Calculated properties

compound; space group; case; theory; remark; result
NbCu4; I4/m; -; EV93; -; near-Fermi-level density of states (DOS, window half-width ≈ 0.4 eV) 0.601 states/eV per atom
Al2C; P-3m1; Cd substituting for Al, 1 in 18; GGA-PBEsol; -; ΔE_sub 2.06 eV
delta-Al3Ni2; P-3m1; bismuth on the aluminum site (6-fold site), 1 in every 18 substituted; DFT-LDA; doubtful: it includes the strain energy of another functional's geometry; ΔE_sub 2.53 eV
Pb2CdS3; Cmcm; (001) surface, 5.8 Å film; r²SCAN; -; EA 3.00 eV
CuSnSb(11-20); P3m1; slab thickness = 6.1 Å; HSE; -; electron work function 4.51 eV
BaZnAl3(100); I-4m2; slab thickness = 8.9 Å; GGA-PBEsol; -; near-Fermi-level density of states (DOS, window half-width ≈ 0.2 eV) 0.555 states/eV per atom
MgPd2Cu; I4/mmm; gold on the palladium site (site 1 of 2), 1 in every 16 substituted; HSEsol; -; near-Fermi-level density of states (DOS, window half-width ≈ 0.4 eV) 0.198 states/eV per atom
SrCu3O4; Cmmm; neutral strontium antisite on the copper site (site 2 of 2), 32-atom supercell; r²SCAN; doubtful; "mean radial displacement of the defect's first coordination shell (positive outward) 0.139 angstrom; maximum host-atom displacement 0.339 angstrom"
WTi2VC4(11-20); R3m; slab thickness = 4.5 Å; HSE; -; electron work function 4.28 eV
ordered InSe0.5S0.5; -; two-dimensional crystal; WC; -; IP 6.10 eV
Co6Pd; I4/mmm; -; GGA-PBEsol; -; ΔH_f 0.05 eV/atom
RuIr3Si2; Pmc2_1; iron on the iridium site (next to 6 Ir, 2 Ru and 5 Si), 1 in every 12 substituted; HSE; doubtful; ΔE_sub 0.60 eV
Na2HgSe2(110); I4/mmm; slab thickness = 9.0 Å; TASK; -; EA 2.54 eV
Sc2Co3Al; -; film with its surfaces parallel to the (10-10) planes, thickness: approx. 9 Å, indexing: ordered cell, substitution: Ir for outermost Co; GAM; -; "near-Fermi-level density of states (DOS, window half-width ≈ 0.2 eV) 1.238 states/eV per atom; DOS spin polarization near E_F -46.91 %; largest on-site spin moment 1.205 μB"
Co2NiCu2(110); I4mm; slab thickness = 3.5 Å; r²SCAN; -; electron work function 4.73 eV
SrAuSbSe3; P21/m; -; r²SCAN; -; "lattice parameter along the a axis 8.325 angstrom; unit-cell edge length b 4.037 angstrom; c-axis length 9.892 angstrom"